[r2SCAN] erbium copper tin sulfide (Er3CuSnS7) in P63 (remark: signs depend on the cell's orientation): second harmonic generation (SHG) coefficient d33 = -4.77 pm/V
[r2SCAN] Ca4Al6CrO16 in I-4 (remark: signs depend on the cell's orientation): second harmonic generation (SHG) coefficient d14 = -0.13 pm/V
[r2SCAN] Si2ON2 in Cmc21 (remark: signs depend on the cell's orientation): second harmonic generation (SHG) coefficient d32 = 1.00 pm/V, second harmonic generation (SHG) coefficient d33 = -0.65 pm/V, second harmonic generation (SHG) coefficient d31 = 0.52 pm/V
[r2SCAN] GeSi in P-6m2 (remark: signs depend on the cell's orientation): second harmonic generation (SHG) coefficient d22 = -1.36 pm/V